Calculated properties

Ag2BaO2 (#141), under biaxial strain of +1% in the (110) plane, other dimensions fixed | DFT-PBEsol | ⟨d_NN⟩: 2.175 angstrom | minimum first-shell distance around Ag: 2.063 angstrom | longest Ag–neighbour distance in the first coordination sphere: 2.063 angstrom
CdRuP2 (R3m), on the lattice of ZnRuP2 | DFT-PBEsol | ⟨d_NN⟩: 2.235 angstrom | average distance from the Cd site to its 4 nearest neighbors: 2.462 angstrom
AgAu2Sn (#160), using the AgCu2Sn cell parameters | DFT-PBEsol | ⟨d_NN⟩: 2.693 angstrom | mean radius of the first coordination shell around the gold site: 2.872 angstrom
NiPdGeSi (Pm), on the lattice of PtPdGeSi | DFT (LDA) | ⟨d_NN⟩: 2.393 angstrom | average distance from the Ni site to its 10 nearest neighbors: 2.629 angstrom
MgO2Sn (#26), using the MgZnO2 cell parameters | DFT-PBEsol | ⟨d_NN⟩: 1.998 angstrom | average distance from the Sn site to its 4 nearest neighbors: 2.251 angstrom
AlMn (#221), using the MnFe cell parameters | DFT (LDA) | ⟨d_NN⟩: 2.374 angstrom | average distance from the Al site to its 8 nearest neighbors: 2.374 angstrom
ordered Hf0.5Zr0.5H2 (#123) | DFT-r2SCAN | ⟨d_NN⟩: 2.045 angstrom
BrSbW (#187), using the WAsBr cell parameters | PBE+D3(BJ) | ⟨d_NN⟩: 2.695 angstrom | average distance from the Sb site to its 3 nearest neighbors: 2.762 angstrom
Pt2Ni2GeSi3 (Pm), +1.5% uniaxial strain along [010], other dimensions held | DFT-PBEsol | ⟨d_NN⟩: 2.335 angstrom | minimum first-shell distance around Ge: 2.359 angstrom | longest Ge–neighbour distance in the first coordination sphere: 2.848 angstrom
BiO3Ti (#160), using the BiAlO3 cell parameters | DFT-PBE | ⟨d_NN⟩: 2.087 angstrom | average distance from the Ti site to its 6 nearest neighbors: 1.932 angstrom
CoNiSi2 (#4), uniaxial ε_[100] = -3.6%, ε_⊥ = 0 | DFT-PBEsol | ⟨d_NN⟩: 2.282 angstrom | minimum first-shell distance around Ni: 2.284 angstrom | longest Ni–neighbour distance in the first coordination sphere: 2.721 angstrom
GeSb2S4, sheet, on the lattice of GeSb2Se4 | rev-vdW-DF2 | ⟨d_NN⟩: 2.689 angstrom | thickness between the outermost atoms: 9.653 angstrom | mean radius of the first coordination shell around the sulfur site: 2.757 angstrom
BaCaMn2O6 (#123), under biaxial strain of +1.5% in the (001) plane, other dimensions fixed | DFT-PBE (remark: not the ground state) | ⟨d_NN⟩: 2.101 angstrom | minimum first-shell distance around Ba: 2.781 angstrom | longest Ba–neighbour distance in the first coordination sphere: 2.811 angstrom
MnFeNi2 (Pmmm), -3.6% biaxial strain in the (001) plane, other dimensions held | DFT-PBEsol | ⟨d_NN⟩: 2.387 angstrom | minimum first-shell distance around Mn: 2.387 angstrom | longest Mn–neighbour distance in the first coordination sphere: 2.474 angstrom
BaO3Sn (#87), using the BaTiO3 cell parameters | DFT-r2SCAN | ⟨d_NN⟩: 2.091 angstrom | average distance from the Sn site to its 4 nearest neighbors: 2.016 angstrom
C2SiW (#156), under biaxial strain of +2.4% in the (10-10) plane, other dimensions fixed | DFT-PBE | ⟨d_NN⟩: 1.976 angstrom | minimum first-shell distance around W: 2.061 angstrom | longest W–neighbour distance in the first coordination sphere: 2.167 angstrom
ordered TiGe0.5Si1.5 (#13), under biaxial strain of +2% in the (001) plane, other dimensions fixed | DFT-PBEsol | ⟨d_NN⟩: 2.559 angstrom | minimum first-shell distance around Ti: 2.565 angstrom | longest Ti–neighbour distance in the first coordination sphere: 3.290 angstrom
ScTi6Nb (P-6m2), +1.5% shear strain between [1-100] and [0001] | DFT-PBEsol | ⟨d_NN⟩: 2.857 angstrom | minimum first-shell distance around Sc: 2.903 angstrom | longest Sc–neighbour distance in the first coordination sphere: 2.942 angstrom
CuSn (#194), using the AuSn cell parameters | DFT-r2SCAN | ⟨d_NN⟩: 2.839 angstrom | average distance from the Cu site to its 8 nearest neighbors: 2.859 angstrom
Cu2GaInO4 (#12), uniaxial ε_[001] = +2%, ε_⊥ = 0 | DFT-r2SCAN | ⟨d_NN⟩: 1.904 angstrom | minimum first-shell distance around Ga: 2.003 angstrom | longest Ga–neighbour distance in the first coordination sphere: 2.040 angstrom
O4SiZr (#88), using the ZrGeO4 cell parameters | DFT-PBEsol | ⟨d_NN⟩: 1.770 angstrom | average distance from the Si site to its 4 nearest neighbors: 1.685 angstrom
zircon-type HfO4Si, applied [110]–[001] shear of +3% | DFT-PBEsol | ⟨d_NN⟩: 1.708 angstrom | minimum first-shell distance around Hf: 2.092 angstrom | longest Hf–neighbour distance in the first coordination sphere: 2.269 angstrom
AsGa2N (#156), using the Ga2NP cell parameters | DFT-PBEsol | ⟨d_NN⟩: 2.078 angstrom | average distance from the As site to its 4 nearest neighbors: 2.309 angstrom
tetragonal PbTiO3 (P4mm), +2.4% uniaxial strain along [100], other dimensions held | DFT-PBE | ⟨d_NN⟩: 1.997 angstrom | minimum first-shell distance around O: 1.739 angstrom | longest O–neighbour distance in the first coordination sphere: 2.030 angstrom